Within PBEsol ΔSCF on r²SCAN+rVV10 geometries, an F atom (bonded to Al of the surface; one of 2 alike) of reacted NF3 (split into NO (with O from the slab, with no bond to the surface) and 3 × F (on Al)) on amorphous Al2O3 with 7.2 F per nm² (coverage 0.90 per nm²) (remark: its lab check passed, but had no case like this; one small patch, and a learned potential made the glass; the surface is metastable, as it has a lower form; other products may be lower; less sure, as electrons probably drifted into a level that the hole pulls down) is found to have a F 1s core-electron binding energy (CEBE) from the adsorbate-free substrate's vacuum level on a scale anchored to one measured line of 691.79 eV.

An F atom (bonded to C; F-C 1.31 Å) of intact adsorbed hexafluorobutadiene on hydroxylated monoclinic HfO2 (-111) facet with 2.3 terminal OH and 2.3 μ-OH groups per nm² (areal coverage of 0.76 per square nanometer) was studied in PBEsol ΔSCF on r²SCAN+rVV10 geometries (remark: its lab check passed, but had no case like this; a bond of the surface opens), where its F 1s core-electron binding energy (CEBE) from the adsorbate-free substrate's vacuum level on a scale anchored to one measured line equals 693.26 eV.

Within r²SCAN ΔSCF on r²SCAN+rVV10 geometries, a surface F atom (bonded to Si, and to Al of the adsorbate; 0.5 Å below the adsorbate-free surface's top heavy atom) beside reacted AlMe3 (split into C2H6Al (on F and O) and CH3 (on Si)) on amorphous SiO2 surface at a coverage of 4.1 F atoms per nm² (areal coverage of 0.69 per square nanometer) (remark: its lab check passed, but had no case like this; one small patch, and a learned potential made the glass; the surface is metastable, as it has a lower form; other products may be lower) is found to have a F 1s core-electron binding energy (CEBE) from the adsorbate-free substrate's vacuum level on a scale anchored to one measured line of 694.72 eV.